According to PET-OMat-S (machine-learned potential), Li8Te3S (space group Pm-3m, cubic) has an aggregate shear-wave velocity VS of 2.462 km/s and a Debye temperature ΘD from the average sound velocity of 294.7 K.

According to PET-OMat-S (machine-learned potential), K6Na6Bi3Sb (space group Cm, monoclinic) has an aggregate shear-wave velocity VS of 1.404 km/s and a Debye temperature ΘD from the average sound velocity of 138.3 K.

According to PBEsol, Hg2SeS (space group Cm, monoclinic) has an aggregate shear-wave velocity VS of 1.357 km/s and a Debye temperature ΘD from the average sound velocity of 151.9 K.

At the r²SCAN level, TiMn2Ga5 (space group I4/mmm, tetragonal) shows an aggregate shear-wave velocity VS of 3.171 km/s and a Debye temperature ΘD from the average sound velocity of 427.2 K.

According to MACE-MPA-0+D3(BJ) (machine-learned potential), Zr3TiNi4Ge4 (space group P-43m, cubic) has an aggregate shear-wave velocity VS of 3.234 km/s and a Debye temperature ΘD from the average sound velocity of 425.7 K.

At the r²SCAN level, Rb3Lu2ScPo6 (space group C2/m, monoclinic) shows an aggregate shear-wave velocity VS of 1.574 km/s and a Debye temperature ΘD from the average sound velocity of 154.2 K.

According to SevenNet-0 (machine-learned potential), Ta2Co12AlGa (space group I4/mmm, tetragonal) has an aggregate shear-wave velocity VS of 2.493 km/s and a Debye temperature ΘD from the average sound velocity of 367.7 K.

According to PET-OMat-S (machine-learned potential), Ba4MgCd3 (space group Im-3m) has an aggregate shear-wave velocity VS of 1.596 km/s and a Debye temperature ΘD from the average sound velocity of 154.2 K.

At the PBEsol level, Ga2AlAsSe3 (space group Cm, monoclinic) shows an aggregate shear-wave velocity VS of 2.313 km/s and a Debye temperature ΘD from the average sound velocity of 264.7 K.

According to PET-OMat-S (machine-learned potential), Sr4Cu4Bi3Sb (space group Imm2, orthorhombic) has an aggregate shear-wave velocity VS of 2.031 km/s and a Debye temperature ΘD from the average sound velocity of 221.1 K.

According to PBEsol, Sc6TeS4 (space group C2/m, monoclinic) has an aggregate shear-wave velocity VS of 3.426 km/s and a Debye temperature ΘD from the average sound velocity of 423.5 K.

According to PBEsol, Pt7Ni2 (space group P-31m) has an aggregate shear-wave velocity VS of 2.171 km/s and a Debye temperature ΘD from the average sound velocity of 300.1 K.

According to PET-MAD-S 1.6 (machine-learned potential), Zr10Cu4InGa (space group Cmmm, orthorhombic) (remark: doubtful: it relaxed to a cell whose proportions differ from the given one's by over 8%) has an aggregate shear-wave velocity VS of 1.970 km/s and a Debye temperature ΘD from the average sound velocity of 247.2 K.

At the PBEsol level, CrAg8 (space group I4/mmm, tetragonal) shows an aggregate shear-wave velocity VS of 1.867 km/s and a Debye temperature ΘD from the average sound velocity of 245.7 K.

According to PET-OMat-S (machine-learned potential), Fe6SiSnGe (space group P-6, hexagonal) has an aggregate shear-wave velocity VS of 2.184 km/s and a Debye temperature ΘD from the average sound velocity of 309.6 K.

According to PET-MAD-S 1.6 (machine-learned potential), InAl5As6 (space group Pm, monoclinic) has an aggregate shear-wave velocity VS of 3.003 km/s and a Debye temperature ΘD from the average sound velocity of 345.9 K.

At the MACE-MPA-0 (machine-learned potential) level, NbMoW2 (space group Imm2) shows an aggregate shear-wave velocity VS of 2.909 km/s and a Debye temperature ΘD from the average sound velocity of 382.4 K.

At the r²SCAN level, Fe4Co3Pd (space group I4/mmm, tetragonal) (remark: doubtful: it relaxed to a cell whose proportions differ from the given one's by over 8%) shows an aggregate shear-wave velocity VS of 2.891 km/s and a Debye temperature ΘD from the average sound velocity of 420.2 K.

At the r²SCAN level, GdCuO3 (space group Pnma, orthorhombic) shows an aggregate shear-wave velocity VS of 2.821 km/s and a Debye temperature ΘD from the average sound velocity of 414.2 K.

At the PET-OMAD-S+D3(BJ) (machine-learned potential) level, Mg2ZnHgTe4 (space group Pm, monoclinic) shows an aggregate shear-wave velocity VS of 1.491 km/s and a Debye temperature ΘD from the average sound velocity of 159.3 K.

According to SevenNet-0 (machine-learned potential), Sc4FeCoSi2Ge2 (space group Cm, monoclinic) has an aggregate shear-wave velocity VS of 2.702 km/s and a Debye temperature ΘD from the average sound velocity of 354.1 K.

According to PET-OMat-S (machine-learned potential), Ta3NbC5 (space group Cm) has an aggregate shear-wave velocity VS of 3.864 km/s and a Debye temperature ΘD from the average sound velocity of 554.7 K.

At the PET-OMAD-S (machine-learned potential) level, Pb4Sn2Mg2Te7S (space group P1) shows an aggregate shear-wave velocity VS of 1.628 km/s and a Debye temperature ΘD from the average sound velocity of 174.1 K.

According to r²SCAN, Y5ScRh3Pd3 (space group Imm2, orthorhombic) has an aggregate shear-wave velocity VS of 2.154 km/s and a Debye temperature ΘD from the average sound velocity of 265.3 K.